Calculated properties

[transition-state theory on r2SCAN+rVV10] bare Pt(111) surface, reaction W(CO)6 → W(CO)5* + CO* (dissociative adsorption), 1.07 nm² cell (remark: this method missed its lab check on barriers; its electronic state is in doubt): log10 k_ads→TS (k in s⁻¹) at 100 °C = 11.8, log10 k_ads→TS (k in s⁻¹) at 200 °C = 12.0, log10 k_ads→TS (k in s⁻¹) at 300 °C = 12.1, log10 k_ads→TS (k in s⁻¹) at 400 °C = 12.2
[r2SCAN] h-BN, Mg-Si pair (Mg(B)–Si(B)), at the measured lattice, charge 0, atom: Si with 4 N at 1.61 to 2.00 Å, part of the defect: QTAIM atomic charge of Si in the ground state = 3.04 e
[LAK on r2SCAN geometries] amorphous Ga-Zn oxide (Ga:Zn = 1:5), Ga atom (bonded to 4 O; 3.93 Å from the defect) at an O vacancy holding one H (charge -1; as H on metal; the missing O was bonded to 4 Zn; nearest metals Zn at 1.6 Å, Zn at 1.7 Å, Zn at 1.7 Å, Zn at 2.2 Å and Zn at 3.5 Å) (remark: such values missed their lab check; a learned potential made the glass; metals trap two of the electrons, and in HSE06 such forms are almost never as stable as charge +1): ⁷¹Ga quadrupole coupling constant (C_Q) = 24.8 MHz
[r2SCAN+rVV10] 4H-SiC(11-20), originally bare, with an adsorbed HF density of 11.2 nm⁻², 1.07 nm² cell (remark: a rebuilt layer, which a real surface needn't reach; from a provisional projection): bond-averaged H-C ICOHP for added H atoms with C coordination number 1 = -8.36 eV, avg. H-C bond order from ICOBI, added H on 1 C = 0.88
[r2SCAN+rVV10//rev-vdW-DF2] cleavage of MoO2Cl2* into MoO2Cl* + Cl* on a tetragonal MoSi2(112) slab terminated by Si and pre-covered by 6.5 CH3 per nm², 1.24 nm² cell (remark: the same calculation in rev-vdW-DF2 missed its lab check on clean surfaces' barriers; the layer has a lower arrangement that the search missed; the surface itself rearranges; the layer rearranges into a higher form than its reference, and a lower one may exist; may include a further rebuilding of the surface): transition-state energy referenced to the vapour-phase reactant = -2.81 eV, difference in gas-referenced transition-state energy between the covered and clean surfaces (covered − clean) = 0.46 eV
[PBE0-D3(BJ)/SMD//B3LYP-D4] attack of H3PO4(aq) that breaks the Si–N bond of Si(NHSiH3)2(NH2)-NH2 (a cluster representing silicon nitride), 3 further explicit waters, etchant at 1 mol/L, associative path (remark: this method missed its lab check; no saddle was found, so a constrained structure stands in for it): ΔG_TS1 relative to the sum of the isolated reactants (Si–O bond making, T = 25 °C) = 9.5 kJ/mol
[r2SCAN] amorphous InGaZnO_x (In/Ga/Zn molar ratio 2/3/1), In atom (bonded to 6 O; 3.68 Å from the defect) at interstitial H (charge -1; as H on metal; nearest metals Ga at 1.9 Å, Ga at 2.0 Å, In at 2.0 Å, Zn at 2.6 Å and In at 3.3 Å) (remark: such values missed their lab check, which had only other elements; a learned potential made the glass; usually not the lowest form at this charge): C_Q(¹¹⁵In) = 103 MHz, quadrupole asymmetry parameter η = 0.50
[r2SCAN ΔSCF] zinc blende GaP (F-43m, No. 216), S-vacancy pair (S(P)–V(Ga)), charge -2, atom: P with 3 Ga at 2.31 to 2.32 Å, 2.1 Å from the defect (remark: such values missed their lab check, which had only other elements; one k-point can split like atoms by about 0.3 eV): binding-energy shift of the P 2p photoemission peak from its position in the defect-free material = -1.41 eV, P 2p initial-state CLS vs. defect-free bulk = -1.42 eV, final-state relaxation contribution to the P 2p BE shift from the perfect-lattice value = 0.01 eV
[PBEsol] (2×1) reconstruction of clean Si(001), band of the bend of GeH bonded to Ge and two Si (2 modes per cell) at the reacting site after the step SiHCl3(g) → SiCl3* + H* (at the two atoms of one dimer (bare Ge and bare Ge)), 2.4 nm² cell (remark: not checked against measurements; the product may have lower forms): absolute IR intensity A per cell (E-field perpendicular to the surface) = 0.1 km/mol
[ωB97M-V//r2SCAN+rVV10] HfF4(-111), reaction HfH* + 3 F* → Hf vacancy + HfHF3(g) at a top Hf atom (originally bonded to 6 F), 1.78 nm² cell (remark: not checked against measurements): E_des(etch product) = 2.92 eV
[rev-vdW-DF2] elementary step *CH3CH2CH2CH2 → *CH3CH2CH2CH + *H over Sc/Si-terminated ScSi(010) (lattice parameters ordered c < a < b) (remark: not checked against measurements): surface reaction energy ΔE, each adsorbate in its own cell = 0.72 eV
[ωB97X-D3(BJ)] product complex of the gas-phase ligand exchange PtH(MeCp)(CH3)2 + AlH3 → PtH2(MeCp)(CH3) + AlH2(CH3), singlet: length of the Pt–C bond that is cleaved in the reaction = 3.77 angstrom, MBO of the Pt–C bond that breaks in the reaction = 0.00, length of the Al–H bond that is cleaved in the reaction = 2.08 angstrom, MBO of the Al–H bond that breaks in the reaction = 0.16, d(Pt–H) for the bond formed by the reaction = 1.57 angstrom, bond order (Mayer) of the Pt–H bond formed on going from reactants to products = 0.70
[r2SCAN] AlSb (F-43m, No. 216), Co at the Al position (Co(Al)), charge -1, 3 unpaired electrons: Co displacement from the ideal lattice site = 0.01 angstrom
[PBE0-D3(BJ)//ωB97X-D3(BJ)] gas-phase dissociative ionization e⁻ + IrCp(vtms)(CO) → Ir(vtms)(CO) + Cp⁺ + 2 e⁻, vtms: vinyltrimethylsilane (remark: not checked against measurements): thermochemical threshold at 0 K = 12.31 eV
[LDA on r2SCAN+rVV10 geometries] substrate-free Hf0.5Zr0.5O2 film with a thickness of 6 cation layers, cut parallel to the (001) plane of the polar Pca21 crystal, polar axis c, Hf and Zr in alternate planes, 1×2 cell, with 2 × (OH⁻ added on the positive face and H⁺ added on the negative face), doped with 1 Ce for Hf per 53 Å² cell, dopants in the outermost cation layer at the polarization's positive face (remark: not checked against measurements; sensitive to the arrangement of H): E_vac offset change vs. undoped film (P+ face minus P− face) = 0.05 eV
[PBE0-D3(BJ)/SMD//B3LYP-D4] transformation of Si(OH)(CH3)2(OSiH3) plus H2O2 into Si(OH)(CH3)2(OOH) plus SiH3(OH) under aqueous conditions, undissociated molecules at 1 mol/L in pure water, no explicit solvent (remark: checked against only a few measurements): free energy of reaction ΔGr (T = 25 °C) = 24.5 kJ/mol
[CCSD(T)//ωB97X-D3(BJ)] gas-phase dissociation GeMe2(tBu) → GeMe2 + tBu (remark: not checked against measurements; a structure keeps a stray imaginary mode): BDE at 0 K = 1.81 eV
[transition-state theory on r2SCAN+rVV10] a-GeSe2, reaction Ge-Se + H2O → Ge-OH + H-Se of one molecule with one Ge-Se bond, at one 2.4 Å bond picked for a low product, with the attacked Ge bonded to 4 Se, and the leaving Se to 1 Se and 1 Ge at an angle of 108° to the bond (remark: not checked against measurements; a learned potential made the glass; a higher saddle may lie on the way; no tunnelling or back reaction): log10 of the pre-exponential factor in s⁻¹ at 900 °C, including the zero-point contribution = 11.8
[HSE06] zircon (O4SiZr), F-vacancy pair (F(O)–V(O)), charge 0, spin 1/2, about Cs symmetry, nucleus: Si with 2 O at 1.68 Å, with the most spin (remark: this charge is never the stable one; the isotropic part lacks core polarization): isotropic hyperfine interaction with the ²⁹Si nucleus = 12.3 MHz, silicon-29 dipolar hyperfine coupling constant (A∥ − A_iso)/2 = -48.7 MHz
[harmonic transition-state theory on RPBE//rev-vdW-DF2] reaction Hf(NH2)CpCl* → HfCpCl* + NH2* on Hf/N-terminated HfN(100): base-10 logarithm of the forward reaction rate constant in s⁻¹ at 200 °C = 1.9, base-10 logarithm of the forward reaction rate constant in s⁻¹ at 300 °C = 3.7, base-10 logarithm of the forward reaction rate constant in s⁻¹ at 400 °C = 5.1, 300 °C reverse rate constant per site at unit coverages, log10(k/s⁻¹) = 9.1
[RPBE ΔSCF on r2SCAN+rVV10 geometries] bare RuAl(110) surface, C atom (bonded to 3 H and C; one of 4 alike) of intact adsorbed SiH3(NiPr2), coverage 1.00 per nm² (remark: not checked against measurements; at best metastable, as a reacted form is lower; the hole is probably overscreened in this small cell): EB(C 1s) + Φ(adsorbate-free surface) − EB(C 1s, C bonded to 3 H and C in SiH3(NiPr2) gas) = -0.79 eV
[PBEsol ΔSCF on r2SCAN+rVV10 geometries] bare Si0.5Ge0.5(100), with buckled dimers (p(2×2)), O atom (bonded to Mo, and to Si of the surface) of intact adsorbed MoO2Cl2, coverage 0.82 per nm² (remark: not checked against measurements; one random arrangement of the alloy; at best metastable, as a reacted form is lower; less sure, as electrons probably drifted into a level that the hole pulls down): O 1s binding energy minus that of O bonded to Mo in gaseous MoO2Cl2 = -2.41 eV
[HSE06 on r2SCAN geometries] gallium zinc oxide (amorphous, 1 Ga per 2 Zn), Zn atom (bonded to 4 O; 3.95 Å from the defect) at an O vacancy with one H 2.8 Å away (charge -1; as H on metal; the missing O was bonded to 3 Ga; the metals nearest to the vacant site are Ga at 1.5 Å, Ga at 1.6 Å, Ga at 2.5 Å, Zn at 3.3 Å and Zn at 3.7 Å) (remark: such values missed their lab check; a learned potential made the glass; metals trap two of the electrons, and in HSE06 such forms are almost never as stable as charge +1): C_Q (e²qQ/h) of ⁶⁷Zn = 29.2 MHz
[binary-encounter-Bethe (BEB) theory on G0W0 levels//ωB97X-D3(BJ)] gaseous MoClI, name: chloroiodomolybdenum (remark: not checked against measurements): total electron impact ionisation cross-section at 70 eV = 14.8 Å², total electron impact ionisation cross-section at 100 eV = 13.9 Å², total electron impact ionisation cross-section at 200 eV = 10.5 Å², total electron impact ionisation cross-section at 500 eV = 5.92 Å², total electron impact ionisation cross-section at 1000 eV = 3.53 Å²